DFT results

Li2Al2Te3Se in C2 by HSE06+D3 -> computed least direct gap 3.01 eV, density 4.17 g/cm³
Ba7Zr(BO3)6 in R-3 by HSE06 -> computed least direct gap 5.86 eV
cubic Ca₃Fe₂O₁₂Si₃ in Ia-3d by r2SCAN+U+rVV10 -> computed least direct gap 2.89 eV
Sr3Sn2Se5 in C2/m by HSE06 -> computed least direct gap 1.71 eV, computed band gap with spin-orbit coupling 1.50 eV
Mg3V9O16 in P-4m2 by r2SCAN -> computed least direct gap 0.52 eV
monoclinic BiLiO₄Ti in P2/c by HSE06 -> computed least direct gap 3.69 eV
pyrite-type MgSe₂ in Pa-3 by r2SCAN+rVV10 -> computed least direct gap 2.13 eV
RbLi2Sc3O6 in R3m by HSE06 -> computed least direct gap 5.93 eV